Calculations on Hf₃NiO in Cmcm, no. 63 with GAM yield a density of states N(E) averaged over approximately E_F ± 0.2 eV of 0.670 states/eV per atom.
With r²SCAN, we obtain for AlMo₅W₃ in Imm2, no. 44 a density of states N(E) averaged over approximately E_F ± 0.2 eV of 0.494 states/eV per atom.
With r²SCAN, we obtain for FeSi-type AlPt (+1.5% strain along the [110] axis, no transverse cell relaxation) a density of states N(E) averaged over approximately E_F ± 0.2 eV of 0.198 states/eV per atom, a total energy per atom referenced to zero strain of 3.133 meV atom⁻¹ and a uniaxial normal stress (compression negative) of 4.446 GPa.
With PBEsol, we obtain for Al₄Mg₃Pt₂ in C2/m, no. 12 a density of states N(E) averaged over approximately E_F ± 0.2 eV of 0.299 states/eV per atom.
Calculations on Al₅FeHf in P4/mmm, no. 123 (-3.6% equibiaxial strain in (110)) with HSE06 (remark: doubtful: the average over energy may be far from the value at the Fermi level itself, and can even change the other way) yield a density of states N(E) averaged over approximately E_F ± 0.2 eV of 0.264 states/eV per atom.
With r²SCAN, we obtain for AlNNb₂ in P6₃/mmc, no. 194 (-1.2% equibiaxial strain in (10-10)) a density of states N(E) averaged over approximately E_F ± 0.2 eV of 0.254 states/eV per atom, a total energy per atom referenced to zero strain of 4.511 meV atom⁻¹ and an average in-plane stress (tensile positive) of -4.462 GPa.
Calculations on PtAg2Sn4 in C2/m with PBEsol yield a density of states N(E) averaged over approximately E_F ± 0.2 eV of 0.326 states/eV per atom, a modulus of rigidity (Hill average) of 28.92 GPa, a Young's modulus (Voigt–Reuss–Hill average) of 78.03 GPa, an isotropic Poisson ratio (VRH) of 0.349, a polycrystalline P-wave velocity of 3.603 km s⁻¹ and a speed of sound (shear waves, polycrystal) of 1.735 km s⁻¹.
With PBEsol, we obtain for beta-Ge₂Mo (+1.2% equibiaxial strain in (100)) a density of states N(E) averaged over approximately E_F ± 0.2 eV of 0.268 states/eV per atom, a ⟨v_F⟩ of 3.971 10⁵ m/s, a total energy per atom referenced to zero strain of 4.549 meV atom⁻¹ and an average in-plane stress (tensile positive) of 4.183 GPa.